the aqueous conversion of [MoO2(C2HO4)2(C2O4)]²⁻ (distorted octahedral, singlet, ligand bound by 4 carboxyl O, protonated at carboxyl O ×2) to [MoO(C2O4)3]²⁻ (pentagonal bipyramidal, singlet, ligand bound by 6 carboxyl O), balanced by liquid water; ligand, in any protonation state: oxalate; LC-ωPBE-D3(BJ)/SMD//B3LYP-D4 with no outer waters (remark: not checked against measurements); standard Gibbs energy change at 25 °C 20.8 kJ/mol
MgZnSe2 (space group P-4m2), Mo on Zn's site, an ordered alloy; r2SCAN+rVV10 with HSE06 band edges; highest stable charge 2 e; lowest stable charge -1 e